Calculated properties

Q: What does B2GP-PLYP-D3(BJ)//ωB97X-D3(BJ) give for dissociative electron capture by gaseous CFCl₂I to give CFClI + Cl⁻ (remark: not checked against measurements)?
A: The minimum energy thermochemically required for the reaction at 0 K is -0.45 eV.

Task: estimate the CCSD(T)//ωB97X-D3(BJ) result for the gas-phase dissociative electron attachment e⁻ + AsEt → As + C2H5⁻ (remark: not checked against measurements).
Answer: minimum energy thermochemically required for the reaction at 0 K 2.37 eV

Task: estimate the PBE0-D3(BJ)//ωB97X-D3(BJ) result for the gas-phase dissociative electron attachment e⁻ + FeOCl → FeO + Cl⁻ (remark: not checked against measurements; the double hybrid and the other functionals disagree; a ground state's spin is unsure).
Answer: minimum energy thermochemically required for the reaction at 0 K 0.47 eV

Task: estimate the r2SCAN-D4//ωB97X-D3(BJ) result for the gas-phase ion-pair formation e⁻ + WEtF5 → WF5⁻ + C2H5⁺ + e⁻ (remark: not checked against measurements).
Answer: minimum energy thermochemically required for the reaction at 0 K 8.22 eV

Q: What does r2SCAN-D4//ωB97X-D3(BJ) give for the gas-phase ion-pair formation e⁻ + Ru(C6H6)(cod) → Ru(C6H6)⁻ + cod⁺ + e⁻ (cod: 1,5-cyclooctadiene) (remark: not checked against measurements)?
A: The minimum energy thermochemically required for the reaction at 0 K is 11.43 eV.

Task: estimate the ωB97M-V//ωB97X-D3(BJ) result for the gas-phase dissociative electron attachment e⁻ + Ni(O2CH)2 → Ni(O2CH)⁻ + O2CH (remark: not checked against measurements; a ground state's spin is unsure).
Answer: minimum energy thermochemically required for the reaction at 0 K 3.39 eV

Task: estimate the r2SCAN-D4//ωB97X-D3(BJ) result for O⁻ formation from gaseous AlOCl₂ by electron-induced ion-pair dissociation, leaving AlCl₂⁺ (remark: not checked against measurements).
Answer: minimum energy thermochemically required for the reaction at 0 K 11.06 eV

Task: estimate the B2GP-PLYP-D3(BJ)//ωB97X-D3(BJ) result for the gas-phase ion-pair formation e⁻ + Al(EtCp)Me → Al(EtCp)⁺ + CH3⁻ + e⁻ (remark: not checked against measurements).
Answer: minimum energy thermochemically required for the reaction at 0 K 8.43 eV

Q: What does r2SCAN-D4//ωB97X-D3(BJ) give for H⁻ formation from gaseous Re(O)H by electron-induced ion-pair dissociation, leaving ReO⁺ (remark: not checked against measurements; a ground state's spin is unsure)?
A: The minimum energy thermochemically required for the reaction at 0 K is 11.03 eV.

Q: What does CCSD(T)//ωB97X-D3(BJ) give for the gas-phase dissociative ionization e⁻ + GeH2(NMe3) → GeH2 + NMe3⁺ + 2 e⁻ (remark: not checked against measurements)?
A: The minimum energy thermochemically required for the reaction at 0 K is 9.06 eV.

Q: What does CCSD(T)//ωB97X-D3(BJ) give for the gas-phase dissociative ionization e⁻ + CHF2I → CF2I + H⁺ + 2 e⁻?
A: The minimum energy thermochemically required for the reaction at 0 K is 17.79 eV.

Task: estimate the B2GP-PLYP-D3(BJ)//ωB97X-D3(BJ) result for H⁻ formation from gaseous GeH₃F by electron-induced ion-pair dissociation, leaving GeH₂F⁺ (remark: not checked against measurements).
Answer: minimum energy thermochemically required for the reaction at 0 K 11.22 eV

Q: What does ωB97M-V//ωB97X-D3(BJ) give for the gas-phase dissociative electron attachment e⁻ + ZrCl4(NHMe2) → ZrCl3(NHMe2)⁻ + Cl (remark: not checked against measurements; a ground state's spin is unsure; spin-contaminated)?
A: The minimum energy thermochemically required for the reaction at 0 K is 3.90 eV.

Task: estimate the CCSD(T)//ωB97X-D3(BJ) result for the gas-phase dissociative electron attachment e⁻ + HfEtCl → HfEt + Cl⁻ (remark: not checked against measurements; the spin-orbit correction may lower a closed shell slightly too much).
Answer: minimum energy thermochemically required for the reaction at 0 K 1.78 eV

Task: estimate the CCSD(T)//ωB97X-D3(BJ) result for the reaction SiBr₂I₂(g) + e⁻ → SiBr₂I⁺(g) + I(g) + 2e⁻ (remark: not checked against measurements).
Answer: minimum energy thermochemically required for the reaction at 0 K 10.29 eV

Q: What does r2SCAN-D4//ωB97X-D3(BJ) give for the gas-phase dissociative ionization e⁻ + NHiPr → iPr⁺ + NH + 2 e⁻ (parent molecule: isopropylaminyl radical) (remark: not checked against measurements)?
A: The minimum energy thermochemically required for the reaction at 0 K is 10.58 eV.

Task: estimate the PBE0-D3(BJ)//ωB97X-D3(BJ) result for the gas-phase DEA channel MoCl₂(OH) + e⁻ → MoCl₂ + OH⁻ (remark: not checked against measurements).
Answer: minimum energy thermochemically required for the reaction at 0 K 2.61 eV

Task: estimate the r2SCAN-D4//ωB97X-D3(BJ) result for the gas-phase dissociative electron attachment e⁻ + SiMe2(SMe) → SiMe2 + SMe⁻ (remark: not checked against measurements).
Answer: minimum energy thermochemically required for the reaction at 0 K 1.23 eV

Task: estimate the ωB97M-V//ωB97X-D3(BJ) result for the dissociative (e,2e) ionization of gas-phase Rh(CO)₂(NO) to CO⁺ and neutral Rh(CO)(NO) (remark: not checked against measurements).
Answer: minimum energy thermochemically required for the reaction at 0 K 15.27 eV

Task: estimate the B2GP-PLYP-D3(BJ)//ωB97X-D3(BJ) result for dissociative electron capture by gaseous GaH₂Cl to give GaHCl + H⁻ (remark: not checked against measurements).
Answer: minimum energy thermochemically required for the reaction at 0 K 2.74 eV

Q: What does B2GP-PLYP-D3(BJ)//ωB97X-D3(BJ) give for the gas-phase dissociative electron attachment e⁻ + PtCl2 → PtCl + Cl⁻ (remark: not checked against measurements)?
A: The minimum energy thermochemically required for the reaction at 0 K is -0.02 eV.

Task: estimate the r2SCAN-D4//ωB97X-D3(BJ) result for the gas-phase dissociative electron attachment e⁻ + LaFCl2 → LaCl2 + F⁻ (remark: not checked against measurements).
Answer: minimum energy thermochemically required for the reaction at 0 K 3.44 eV

Q: What does r2SCAN-D4//ωB97X-D3(BJ) give for the gas-phase dissociative electron attachment e⁻ + SbF2 → SbF⁻ + F (remark: not checked against measurements)?
A: The minimum energy thermochemically required for the reaction at 0 K is 3.30 eV.

Task: estimate the ωB97M-V//ωB97X-D3(BJ) result for dissociative electron attachment to gas-phase SiH₂FI yielding SiH₂F⁻ + I (remark: not checked against measurements).
Answer: minimum energy thermochemically required for the reaction at 0 K 1.72 eV